Computed values

DFT (r2SCAN) run on tetragonal nickel iron silicide Ni2FeSi (space group P4/mmm) finished: R(450 nm) = 58 %, R(550 nm) = 67 %, R(633 nm) = 64 %, R(650 nm) = 64 %
r2SCAN+rVV10 run on C22H32Cl2Cu2N6O10 (space group P-1) finished: electron DOS mass mde = 16 m₀, 300 K effective density of conduction-band states NC = 1.6e+21 cm^-3, energy difference from the first conduction band to the next with the same spin = 0.73 eV, DOS effective mass m*_DOS (holes) = 16 m₀, effective density of states in the valence band at room temperature = 1.6e+21 cm^-3, E(VB) − E(VB−1) in the spin channel of the valence-band maximum = 0.17 eV
DFT (r2SCAN) run on hexagonal scandium palladium arsenide ScPdAs (space group P-62m) finished: Sc-3d N(EF) per eV per Sc atom = 0.28, Pd-4d N(EF) per eV per Pd atom = 0.043, As-4s N(EF) per eV per As atom = 0.003, As-4p N(EF) per eV per As atom = 0.050
DFT (r2SCAN) run on tetragonal Zr5B2Te (space group I4/mcm) finished: total DOS at the Fermi energy calculated with SOC = 0.77 per eV per atom
DFT (r2SCAN) run on triclinic KYb(SO4)2 (space group P-1) finished: mean Bader basin volume V_Bader of K = 19.4 Å3, mean Bader basin volume V_Bader of Yb = 12.0 Å3, mean Bader basin volume V_Bader of S = 3.3 Å3, mean Bader basin volume V_Bader of O = 14.8 Å3
hybrid DFT (HSE06) run on rhombohedral K2Mn(OH)6 (space group R-3) finished: maximum magnitude of the atomic-sphere moment μ(Mn) = 2.69 μB
DFT (r2SCAN) run on monoclinic Ca-Ag-In compound CaAg2In2 (space group C2/m) finished: Drude plasma frequency = 5.39 eV, √⟨v_F²⟩ = 7.96 ×10⁵ m/s, ρ0 × λ = 14.3 ×10⁻¹⁶ Ω m², smallest intraband plasma frequency = 4.88 eV, highest plasma frequency ωp in any direction = 6.14 eV, ρλ along the most favorable axis = 11.8 ×10⁻¹⁶ Ω m²
DFT (r2SCAN) run on NiAuAs4 (space group P21/c) finished: unscreened plasma energy of the conduction electrons = 4.18 eV, minimum principal-axis bare plasma energy ħω_p,min = 4.07 eV, energy of the lowest plasmon mode = 19.40 eV, solar absorptivity of the opaque material = 41 %, daylight transmittance of a 10 nm film = 13 %, width of the energy range where the principal components of Re ε differ in sign = 0.00 eV
DFT (r2SCAN) run on monoclinic tantalum nickel phosphide Ta2NiP (space group P2_1/m) finished: calculated band gap including spin-orbit coupling = 0.00 eV
DFT (r2SCAN) run on orthorhombic Zr-Ti-Ag compound Zr2TiAg2 (space group Cmmm) finished: colour parameter L* = 84, a* coordinate in CIELAB color space = 0.00, colour coordinate b* = 0.00, CIELAB chroma C* = 0.00
r2SCAN+rVV10 run on Tl(NH3)2Cl (space group C2/c) finished: electron DOS mass mde = 2.2 m₀, 300 K effective density of conduction-band states NC = 8.4e+19 cm^-3, E_CB2 − E_CB1 = 0.47 eV, hole eff. mass = 1.6 m₀, DOS effective mass m*_DOS (holes) = 2.5 m₀, effective density of states in the valence band at room temperature = 9.9e+19 cm^-3
r2SCAN+U run on cubic zinc manganese indium fluoride ZnMnIn2F6 (space group Fm-3m) finished: V/N = 14.6 Å³ per atom
DFT (r2SCAN) run on Zr4GaSi (space group P4/mcc) finished: NN Ga–Ga separation = 2.68 Å, NN Si–Si separation = 2.68 Å, dNN(Zr–Si) = 2.83 Å
hybrid DFT (HSE06) run on trigonal AcFeSbO6 (space group P-31c) finished: calculated bandgap = 1.46 eV
r2SCAN+rVV10 run on orthorhombic strontium tin nitride Sr2SnN (space group Cmcm) finished: Re εr at 633 nm wavelength = 5.9, Im(ε) at 633 nm = 8.3
DFT (r2SCAN) run on monoclinic V-W-Mo compound VW2Mo2 (space group C2/m) finished: mean Bader basin volume V_Bader of V = 10.9 Å3, mean Bader basin volume V_Bader of W = 16.8 Å3, mean Bader basin volume V_Bader of Mo = 15.9 Å3
r2SCAN + SOC run on C4H3N3O4Zn (space group Pca21) finished: spin splitting of the valence band = 0.00 meV, CB spin splitting = 0.00 meV
DFT (r2SCAN) run on Pd5AgGe (space group P4/mmm) finished: imaginary part of the dielectric constant due to interband transitions at 3 eV = 12, imaginary part of the dielectric constant due to interband transitions at 5 eV = 5.1
DFT (r2SCAN) run on CePtGa3 (space group I4mm) finished: V/N = 19.6 Å³ per atom
DFT (r2SCAN) run on Pd2PtAg6 (space group C2/m) finished: V/N = 16.4 Å³ per atom
DFT (r2SCAN) run on orthorhombic plutonium nickel carbide PuNiC2 (space group Amm2) finished: calculated band gap including spin-orbit coupling = 0.00 eV
DFT (r2SCAN) run on tetragonal Y-Sc-Zn compound YSc2Zn2 (space group P4/mbm) finished: density of states at the Fermi energy = 0.65 per eV per atom
r2SCAN+U run on RaFeTeO6 (space group P312) finished: dNN(Te–O) = 1.93 Å, dNN(Fe–O) = 1.96 Å, dNN(Ra–O) = 2.77 Å
DFT (r2SCAN) run on orthorhombic Ag-Ga compound AgGa (space group Pnma) finished: imaginary part of the dielectric constant due to interband transitions at 3 eV = 12, imaginary part of the dielectric constant due to interband transitions at 5 eV = 3.2